Simulation summary

| Compound | System | Theory | Remark | Reaction energy from the separated reactants to the adsorbed products [eV] |
|---|---|---|---|---|
| non-crystalline SiO2 with 4.1 surface OH groups per square nanometer | reaction O-H* + Ru(EtCp)2 → O-Ru(EtCp)* + EtCpH (Ru(EtCp)2 = bis(ethylcyclopentadienyl)ruthenium) at a full inhibitor layer of butyl(dimethylamino)dimethylsilane (bound by SiMe2(nBu)(NMe2) + H* → SiC6H15* + C2H7N; 2.1 per nm²), 1.45 nm² periodic slab model | r2SCAN+rVV10 | not checked against measurements; one patch of a glass that a learned potential made; the slab has a lower form | 1.39 |